Calculated properties

When ordered BaHf0.5Ti0.5RhAs2 (space group C222) is calculated with PBEsol, the bulk modulus B is 76 GPa.

When K2Cd2OSe2 (space group C2/m) is calculated with PBEsol, the bulk modulus B is 27 GPa.